Calculated properties

| crystal | symmetry | system | method | remark | result |
|---|---|---|---|---|---|
| WMo6Be6B8 | P6_3/m, No. 176 | H interstitial defect | r2SCAN | - | E_bind (single H interstitial) -1.74 eV; change in cell volume induced by one extra hydrogen atom 2.8 Å3; difference in total cell magnetic moment (with minus without one interstitial H atom) 0.00 Bohr magnetons |
| Ca2NiPd2 | Immm, No. 71 | H interstitial defect | r2SCAN | - | E_bind (single H interstitial) 0.23 eV; change in cell volume induced by one extra hydrogen atom 3.8 Å3; difference in total cell magnetic moment (with minus without one interstitial H atom) 0.00 Bohr magnetons |
| Ag4In3 | I4/mmm, No. 139 | H interstitial defect | r2SCAN | - | E_bind (single H interstitial) -0.61 eV; change in cell volume induced by one extra hydrogen atom 10.2 Å3; difference in total cell magnetic moment (with minus without one interstitial H atom) 0.00 Bohr magnetons |
| LiHfPd | P4/nmm, No. 129 | H interstitial defect | r2SCAN | - | E_bind (single H interstitial) 0.91 eV; change in cell volume induced by one extra hydrogen atom 2.1 Å3; difference in total cell magnetic moment (with minus without one interstitial H atom) 0.00 Bohr magnetons |
| Sc2PdGe6 | Cmce, No. 64 | H interstitial defect | BEEF-vdW | - | E_bind (single H interstitial) -0.54 eV; change in cell volume induced by one extra hydrogen atom 3.0 Å3; difference in total cell magnetic moment (with minus without one interstitial H atom) 0.00 Bohr magnetons |
| FeNi8Ga3 | P4/mmm | interstitial H | r2SCAN | - | E_bind (single H interstitial) 0.41 eV; change in cell volume induced by one extra hydrogen atom 1.8 Å3; difference in total cell magnetic moment (with minus without one interstitial H atom) -0.93 Bohr magnetons; net moment loss −ΔM on addition of one H atom 0.93 Bohr magnetons |
| Fe2Ni3Al | C2/m, No. 12 | H interstitial defect | r2SCAN | - | E_bind (single H interstitial) -0.15 eV; change in cell volume induced by one extra hydrogen atom 1.5 Å3; difference in total cell magnetic moment (with minus without one interstitial H atom) -0.57 Bohr magnetons; net moment loss −ΔM on addition of one H atom 0.57 Bohr magnetons |
| BaSr3Ni4 | P3m1, No. 156 | H interstitial defect | r2SCAN | - | E_bind (single H interstitial) 0.50 eV; change in cell volume induced by one extra hydrogen atom -15.7 Å3; difference in total cell magnetic moment (with minus without one interstitial H atom) 0.63 Bohr magnetons |
| CoIrPd8 | Cmmm, No. 65 | H interstitial defect | r2SCAN | - | E_bind (single H interstitial) 0.11 eV; change in cell volume induced by one extra hydrogen atom 2.6 Å3; difference in total cell magnetic moment (with minus without one interstitial H atom) -0.54 Bohr magnetons; net moment loss −ΔM on addition of one H atom 0.54 Bohr magnetons |
| HfTaB4 | Immm | interstitial H | r2SCAN | - | E_bind (single H interstitial) -2.34 eV; change in cell volume induced by one extra hydrogen atom 2.8 Å3; difference in total cell magnetic moment (with minus without one interstitial H atom) 0.00 Bohr magnetons |
| TaMo5N9 | Cm, No. 8 | H interstitial defect | r2SCAN | in a cell of 30 atoms | E_bind (single H interstitial) 1.12 eV; change in cell volume induced by one extra hydrogen atom 1.3 Å3 |
| Sc6V7C12 | R-3, No. 148 | H interstitial defect | r2SCAN | - | E_bind (single H interstitial) 1.29 eV; change in cell volume induced by one extra hydrogen atom 0.0 Å3; difference in total cell magnetic moment (with minus without one interstitial H atom) 0.00 Bohr magnetons |
| NiPdAs4 | P21/c | interstitial H | r2SCAN+rVV10 | - | E_bind (single H interstitial) -0.70 eV; change in cell volume induced by one extra hydrogen atom 6.7 Å3; difference in total cell magnetic moment (with minus without one interstitial H atom) 0.00 Bohr magnetons |
| CuGe2P3 | Cc | interstitial H | r2SCAN | may include the filling of a band | E_bind (single H interstitial) -1.22 eV |
| AlTaN2 | P6_3/mmc, No. 194 | H interstitial defect | r2SCAN | - | E_bind (single H interstitial) -2.23 eV; change in cell volume induced by one extra hydrogen atom 3.8 Å3; difference in total cell magnetic moment (with minus without one interstitial H atom) 0.00 Bohr magnetons |
| hexagonal Mn5Si3 | - | H interstitial defect | r2SCAN | - | E_bind (single H interstitial) -0.02 eV; change in cell volume induced by one extra hydrogen atom 1.5 Å3 |
| Cr4ZrN5 | P6_3/mmc, No. 194 | H interstitial defect | r2SCAN | - | E_bind (single H interstitial) -0.49 eV; change in cell volume induced by one extra hydrogen atom 2.9 Å3; difference in total cell magnetic moment (with minus without one interstitial H atom) 0.99 Bohr magnetons |
| thortveitite-type indium disilicate | - | H interstitial defect | r2SCAN | may include the filling of a band | E_bind (single H interstitial) -1.61 eV |
| Re3Al2Si4 | Fmmm | interstitial H | r2SCAN | - | E_bind (single H interstitial) -1.45 eV; change in cell volume induced by one extra hydrogen atom 5.8 Å3; difference in total cell magnetic moment (with minus without one interstitial H atom) 0.00 Bohr magnetons |
| TaNb5BiTe | Pmm2, No. 25 | H interstitial defect | r2SCAN | in a cell of 8 atoms | E_bind (single H interstitial) 0.04 eV; change in cell volume induced by one extra hydrogen atom 3.6 Å3 |
| Sc2V2C3 | C2/m, No. 12 | H interstitial defect | r2SCAN | - | E_bind (single H interstitial) 0.90 eV; change in cell volume induced by one extra hydrogen atom -0.5 Å3; difference in total cell magnetic moment (with minus without one interstitial H atom) 0.00 Bohr magnetons |
| scandium aluminate perovskite | - | H interstitial defect | r2SCAN | - | E_bind (single H interstitial) -3.59 eV; change in cell volume induced by one extra hydrogen atom 3.0 Å3; difference in total cell magnetic moment (with minus without one interstitial H atom) 1 Bohr magnetons |
| Pb3BiTe4 | Pm-3m, No. 221 | H interstitial defect | r2SCAN | - | E_bind (single H interstitial) -0.75 eV; change in cell volume induced by one extra hydrogen atom 20.5 Å3 |
| W3TcSi8 | P4/mmm | interstitial H | r2SCAN | - | E_bind (single H interstitial) -1.88 eV; change in cell volume induced by one extra hydrogen atom 3.9 Å3; difference in total cell magnetic moment (with minus without one interstitial H atom) 0.00 Bohr magnetons |